We ran HSE06 on the (100) surface of Rb2CuTaS4 (space group Fddd) (5.5 Å film) and found that its ionization potential (IP) is 4.69 eV.
When a neutral Ti-site vacancy (V_{Ti}) (site 3 of 3) in Ti3GaC (space group Cmmm) (30-atom simulation cell, with respect to the elemental phases) is calculated with PBEsol, the energy of formation is 3.14 eV.
When the (010) facet of BaLaCuS3 (space group P21/m) (6.1 Å thick layer) is calculated with PBEsol, the conduction band minimum below the vacuum level is 2.92 eV.
When a neutral interstitial C atom (C_{i}) in CoNiSi4 (space group Pmmn) (24-atom simulation cell, with respect to the elemental phases) is calculated with AM05 (remark: doubtful: it includes the strain energy of another functional's geometry), the energy of formation is 4.07 eV.
When the (10-10) surface of La4AuAg2Ga (space group R-3m) (6.1 Å film) is calculated with PBEsol, the work function φ is 3.05 eV.
When indium phosphate (space group I-4) is calculated with MACE-MPA-0 (machine-learned potential) (remark: without LO-TO splitting), the ω_max(Γ) is 970 cm⁻¹.
When Mo2W3Al (space group Cm) is calculated with r2SCAN, the aggregate shear-wave velocity V_S is 3.029 km/s and the elastic-constant Debye temperature T_D is 402.5 K.
We ran MACE-MPA-0 (machine-learned potential) on a neutral Ru vacancy (4-fold site) in ScRu6P4 (space group P-6m2) (33-atom cell, from the pure elements) and found that its energy of formation is 1.22 eV.
When ZrTiMo2C4 (space group C2/m) is calculated with LDA (remark: doubtful: it includes the strain energy of another functional's geometry), the formation enthalpy is -0.50 eV atom⁻¹.
We ran AM05 on BaMgRu2O8 (space group I-4) (remark: doubtful: it includes the strain energy of another functional's geometry) and found that its excess enthalpy over a mechanical mixture of I41/a BaRuO4 and I41/a MgRuO4 is 85.80 meV atom⁻¹.
We ran HISS on a neutral Hf-site vacancy (V_{Hf}) in HfTa2Si2 (space group P4/mbm) (30-site supercell) and found that its mean density of states in a window of roughly ±0.4 eV centred on E_F is 0.254 states/eV per atom.
When the (10-11) facet of RhPt2Ga2 (space group P-3m1) (8.8 Å thick layer) is calculated with PBEsol, the work function φ is 5.14 eV.
We ran r2SCAN on Pd7GaAs2Te2 (space group I4/mmm) and found that its unit cell dimension a is 3.927 angstrom and its unit-cell edge length c is 29.22 angstrom.
We ran OFR2 on a Mn-for-Ge substitution (Mn_{Ge}) in β-molybdenum digermanide (doped with 5.56% manganese) and found that its mean density of states in a window of roughly ±0.4 eV centred on E_F is 0.305 states/eV per atom, its electron spin polarization in an energy window around E_F is 23.78 %, its net spin magnetic moment per cell is 3.601 Bohr magnetons and its maximum local spin moment is 3.542 Bohr magnetons.
We ran HSE06 on Pb substituting for Ag in MgAg2GeS4 (space group Pmn21) (12.5% Pb) and found that its calculated maximum gap around the Fermi energy is 1.684 eV and its calculated E_LUMO − E_HOMO is 0.000 eV.
We ran HISS on a neutral Pt-site vacancy (V_{Pt}) (4-fold site) in SrPt4ZnSb (space group P-1) (42-site supercell) and found that its mean density of states in a window of roughly ±0.4 eV centred on E_F is 0.194 states/eV per atom.